Computed values

According to r2SCAN meta-GGA, Fe₃VSe₄ in P4̄, tetragonal has a highest phonon frequency of 324 cm-1, a highest longitudinal phonon frequency at gamma of 322 cm-1, a mean phonon frequency of 180 cm-1, a Debye temperature of the mean phonon frequency of 346 K, a widest phonon gap of 59 cm-1 and a zero point energy of 33.5 meV/atom.

According to r2SCAN meta-GGA, BiFeSe in Pbca has a highest phonon frequency of 203 cm-1, a mean phonon frequency of 123 cm-1, a Debye temperature of the mean phonon frequency of 236 K, a widest phonon gap of 19 cm-1, a zero point energy of 22.9 meV/atom and an isochoric specific heat at 298 K of 0.210 J/(g K).

According to r²SCAN+rVV10, Ba3B2S6 in C2/c has a highest phonon frequency of 873 cm-1, a highest longitudinal phonon frequency at gamma of 873 cm-1, a mean phonon frequency of 264 cm-1, a Debye temperature of the mean phonon frequency of 507 K, a widest phonon gap of 300 cm-1 and a zero point energy of 49.1 meV/atom.

According to r²SCAN+rVV10, MnSbSe₂Br in Pnma, orthorhombic has a highest phonon frequency of 231 cm-1, a highest longitudinal phonon frequency at gamma of 231 cm-1, a mean phonon frequency of 122 cm-1, a Debye temperature of the mean phonon frequency of 234 K, a widest phonon gap of 0 cm-1 and a zero point energy of 22.7 meV/atom.

According to r2SCAN meta-GGA, AgZn₂GaS₄ in I4̄2m, tetragonal has a highest phonon frequency of 387 cm-1, a highest longitudinal phonon frequency at gamma of 387 cm-1, a mean phonon frequency of 204 cm-1, a Debye temperature of the mean phonon frequency of 392 K, a widest phonon gap of 39 cm-1 and a zero point energy of 38.0 meV/atom.

At the r²SCAN+rVV10 level, SrAg₂Se₂ in P3̄m1, trigonal shows a highest phonon frequency of 197 cm-1, a highest longitudinal phonon frequency at gamma of 191 cm-1, a mean phonon frequency of 103 cm-1, a Debye temperature of the mean phonon frequency of 198 K, a widest phonon gap of 0 cm-1 and a zero point energy of 19.2 meV/atom.

According to r2SCAN meta-GGA, BaBi₆O₄(PO₄)₄ in P1̄, triclinic has a highest phonon frequency of 1114 cm-1, a highest longitudinal phonon frequency at gamma of 1113 cm-1, a mean phonon frequency of 398 cm-1, a Debye temperature of the mean phonon frequency of 763 K, a widest phonon gap of 319 cm-1 and a zero point energy of 74.0 meV/atom.

At the r2SCAN meta-GGA level, K₂Zn₂Si₈O₁₉ in C2, monoclinic shows a highest phonon frequency of 1231 cm-1, a highest longitudinal phonon frequency at gamma of 1231 cm-1, a mean phonon frequency of 493 cm-1, a Debye temperature of the mean phonon frequency of 946 K, a widest phonon gap of 75 cm-1 and a zero point energy of 91.7 meV/atom.

At the r²SCAN+U level, Sr₂FeO₃Cl in P4/nmm, tetragonal shows a highest phonon frequency of 685 cm-1, a highest longitudinal phonon frequency at gamma of 680 cm-1, a mean phonon frequency of 259 cm-1, a Debye temperature of the mean phonon frequency of 496 K, a widest phonon gap of 32 cm-1 and a zero point energy of 48.1 meV/atom.

At the r2SCAN meta-GGA level, Ca₃Ni₇B₂ in R3̄m, rhombohedral (remark: may be too low, without LO-TO splitting) shows a highest phonon frequency of 620 cm-1.

At the r2SCAN meta-GGA level, BaPt(SO₄)₂ in C2/m, monoclinic shows a highest phonon frequency of 1302 cm-1, a highest longitudinal phonon frequency at gamma of 1300 cm-1, a mean phonon frequency of 474 cm-1, a Debye temperature of the mean phonon frequency of 910 K, a widest phonon gap of 223 cm-1 and a zero point energy of 88.2 meV/atom.

At the r2SCAN meta-GGA level, Ca₂MgF₆ in P4₂/mnm, tetragonal shows a highest phonon frequency of 545 cm-1, a highest longitudinal phonon frequency at gamma of 545 cm-1, a mean phonon frequency of 270 cm-1, a Debye temperature of the mean phonon frequency of 517 K, a widest phonon gap of 0 cm-1 and a zero point energy of 50.1 meV/atom.

According to r²SCAN+U, cobalt blue (CoAl₂O₄) has a highest phonon frequency of 813 cm-1, a highest longitudinal phonon frequency at gamma of 808 cm-1, a mean phonon frequency of 451 cm-1, a Debye temperature of the mean phonon frequency of 865 K, a widest phonon gap of 0 cm-1 and a zero point energy of 83.9 meV/atom.

According to r2SCAN meta-GGA, Cs₂RbFe(CN)₆ in P2₁/c, monoclinic has a highest phonon frequency of 2178 cm-1, a mean phonon frequency of 477 cm-1, a Debye temperature of the mean phonon frequency of 915 K, a widest phonon gap of 1573 cm-1, a zero point energy of 88.7 meV/atom and an isochoric specific heat at 298 K of 0.535 J/(g K).

At the r2SCAN meta-GGA level, CrB-type YGe shows a highest phonon frequency of 215 cm-1, a mean phonon frequency of 148 cm-1, a Debye temperature of the mean phonon frequency of 284 K, a widest phonon gap of 0 cm-1, a zero point energy of 27.5 meV/atom and an isochoric specific heat at 298 K of 0.295 J/(g K).

At the r2SCAN meta-GGA level, Sr5Ir3O12 in P-62m (remark: may be too low, without LO-TO splitting) shows a highest phonon frequency of 652 cm-1.

At the r2SCAN meta-GGA level, Cu2MoO5 in C2/m shows a highest phonon frequency of 987 cm-1, a highest longitudinal phonon frequency at gamma of 987 cm-1, a mean phonon frequency of 353 cm-1, a Debye temperature of the mean phonon frequency of 676 K, a widest phonon gap of 196 cm-1 and a zero point energy of 65.6 meV/atom.

At the r²SCAN+rVV10 level, antifluorite dirubidium oxide shows a highest phonon frequency of 314 cm-1, a highest longitudinal phonon frequency at gamma of 314 cm-1, a mean phonon frequency of 130 cm-1, a Debye temperature of the mean phonon frequency of 249 K, a widest phonon gap of 23 cm-1 and a zero point energy of 24.1 meV/atom.

At the r²SCAN+U level, β-chromic phosphate in Cmcm, orthorhombic shows a highest phonon frequency of 1204 cm-1, a mean phonon frequency of 524 cm-1, a Debye temperature of the mean phonon frequency of 1005 K, a widest phonon gap of 152 cm-1, a zero point energy of 97.4 meV/atom and an isochoric specific heat at 298 K of 0.635 J/(g K).

According to r²SCAN+rVV10, TlGeS₂ in Pnma, orthorhombic has a highest phonon frequency of 433 cm-1, a highest longitudinal phonon frequency at gamma of 433 cm-1, a mean phonon frequency of 166 cm-1, a Debye temperature of the mean phonon frequency of 318 K, a widest phonon gap of 91 cm-1 and a zero point energy of 30.9 meV/atom.

According to r2SCAN meta-GGA, Sc₂Hf₃N₄ in P3̄m1, trigonal has a highest phonon frequency of 604 cm-1, a mean phonon frequency of 328 cm-1, a Debye temperature of the mean phonon frequency of 630 K, a widest phonon gap of 53 cm-1, a zero point energy of 61.1 meV/atom and an isochoric specific heat at 298 K of 0.261 J/(g K).

According to r²SCAN+U, NiIr₂F₉ in P321, trigonal (remark: may be too low, without LO-TO splitting) has a highest phonon frequency of 655 cm-1.

According to r²SCAN+U, La₂ZnVO₆ in P2₁/c, monoclinic has a highest phonon frequency of 703 cm-1, a mean phonon frequency of 303 cm-1, a Debye temperature of the mean phonon frequency of 582 K, a widest phonon gap of 19 cm-1, a zero point energy of 56.4 meV/atom and an isochoric specific heat at 298 K of 0.416 J/(g K).

According to r2SCAN meta-GGA, Sn3GeO5 in P21 has a highest phonon frequency of 760 cm-1, a highest longitudinal phonon frequency at gamma of 760 cm-1, a mean phonon frequency of 295 cm-1, a Debye temperature of the mean phonon frequency of 565 K, a widest phonon gap of 56 cm-1 and a zero point energy of 54.8 meV/atom.

At the r2SCAN meta-GGA level, Mg2(BO3)F in Pnma shows a highest phonon frequency of 1466 cm-1, a highest longitudinal phonon frequency at gamma of 1466 cm-1, a mean phonon frequency of 492 cm-1, a Debye temperature of the mean phonon frequency of 943 K, a widest phonon gap of 231 cm-1 and a zero point energy of 91.4 meV/atom.

At the r2SCAN meta-GGA level, TmNiSb in F-43m shows a highest phonon frequency of 198 cm-1, a highest longitudinal phonon frequency at gamma of 197 cm-1, a mean phonon frequency of 142 cm-1, a Debye temperature of the mean phonon frequency of 273 K, a widest phonon gap of 0 cm-1 and a zero point energy of 26.4 meV/atom.

According to r2SCAN meta-GGA, Ba₃Fe₂O₅Te in P4/mmm, tetragonal has a highest phonon frequency of 726 cm-1, a highest longitudinal phonon frequency at gamma of 726 cm-1, a mean phonon frequency of 232 cm-1, a Debye temperature of the mean phonon frequency of 446 K, a widest phonon gap of 143 cm-1 and a zero point energy of 43.2 meV/atom.

At the r²SCAN+U+rVV10 level, C4H6CoO6 in P21/c shows a highest phonon frequency of 3313 cm-1, a highest longitudinal phonon frequency at gamma of 3313 cm-1, a mean phonon frequency of 1002 cm-1, a Debye temperature of the mean phonon frequency of 1922 K, a widest phonon gap of 1363 cm-1 and a zero point energy of 186.3 meV/atom.

At the r2SCAN meta-GGA level, D019 MoCo₃ shows a highest phonon frequency of 301 cm-1, a mean phonon frequency of 210 cm-1, a Debye temperature of the mean phonon frequency of 402 K, a widest phonon gap of 0 cm-1, a zero point energy of 39.0 meV/atom and an isochoric specific heat at 298 K of 0.335 J/(g K).

According to r2SCAN meta-GGA, LiPbP₃O₉ in P1̄, triclinic has a highest phonon frequency of 1329 cm-1, a highest longitudinal phonon frequency at gamma of 1329 cm-1, a mean phonon frequency of 495 cm-1, a Debye temperature of the mean phonon frequency of 950 K, a widest phonon gap of 97 cm-1 and a zero point energy of 92.0 meV/atom.

According to r2SCAN meta-GGA, MnAl6 in Cmcm has a highest phonon frequency of 450 cm-1, a mean phonon frequency of 249 cm-1, a Debye temperature of the mean phonon frequency of 478 K, a widest phonon gap of 20 cm-1, a zero point energy of 46.3 meV/atom and an isochoric specific heat at 298 K of 0.707 J/(g K).

At the r²SCAN+rVV10 level, RbPrS₂ in R3̄m, rhombohedral shows a highest phonon frequency of 286 cm-1, a highest longitudinal phonon frequency at gamma of 286 cm-1, a mean phonon frequency of 152 cm-1, a Debye temperature of the mean phonon frequency of 291 K, a widest phonon gap of 19 cm-1 and a zero point energy of 28.2 meV/atom.